First-principles data

Formula	System	Functional	Remark	E$_a$ for desorption of the gaseous product (Arrhenius, 250 °C) [eV]	log10 k$_{des}$ (k$_{des}$ in s⁻¹) for the gaseous product at 250 °C
amorphous SiO2 with 4.1 OH per nm²	reaction O-H* + HfCp(NMe2)3 → O-Hf(C5H5)(NMe2)2* + HNMe2 (HfCp(NMe2)3 = (cyclopentadienyl)tris(dimethylamido)hafnium) at a full inhibitor layer of 1,2,4-triazole (bound by triazole + OH* → C2H2N3* + H2O; 3.4 per nm²), less one molecule per cell,, 1.45 nm² cell, gas at 10 Pa	transition-state theory on HSE06-D3(BJ)//r2SCAN+rVV10	not checked against measurements; one patch of a glass that a learned potential made; the slab has a lower form; with estimated vibrations	0.67	12.6